one-shot HSE06 on r2SCAN+rVV10 orbitals and geometries gives a free-standing (111) film of 5 cation layers cut from polar orthorhombic (Pca21) ZrO2 (polar axis c, with 1 HF taken up on each face per 46 Å² cell) (remark: not checked against measurements; includes the effect of the field from its faces' net charge; it may have no barrier to the lower form; only metastable) a surface excess energy per unit area relative to the parent crystal and gaseous HF at 0 K, averaged over both sides of 0.588 J m⁻², an E_rel w.r.t. monoclinic P21/c bulk and HF(g) at 0 K of 230.3 meV per cation and a mean HF uptake energy per molecule, relative to the adsorbate-free film (negative if downhill) of -1.877 eV.

HSE06 on r2SCAN+rVV10 geometries predicts that a nonpolar o-phase (Pbcn) HfO2 (100) film with 2 layers of metal ions and vacuum on both sides (indices based on a 4.9 × 5.7 × 5.2 Å unit cell, bare surfaces) (remark: not checked against measurements; the film left that phase as it relaxed, and what it became depends on the search) has a slab energy in excess of the bulk crystal divided by the total area of both surfaces of 1.244 J m⁻², an E_rel (reference: bulk monoclinic P21/c) of 1218.6 meV per cation and a magnitude of the vacuum-level offset between the two faces of 0.00 eV.

HSE06 on r2SCAN+rVV10 geometries gives a free-standing (001) film of 6 cation layers cut from polar orthorhombic (Pca21) Hf0.5Zr0.5O2 (polar axis c, Hf and Zr in alternate planes, with 1 HCl taken up on each face per 26 Å² cell, faces named by its polarization as cut) (remark: not checked against measurements; the film left that phase as it relaxed, and what it became depends on the search) a surface excess energy per unit area relative to the parent crystal and gaseous HCl at 0 K, averaged over both sides of 0.589 J m⁻² and an E_rel w.r.t. monoclinic P21/c bulk and HCl(g) at 0 K of 229.3 meV per cation.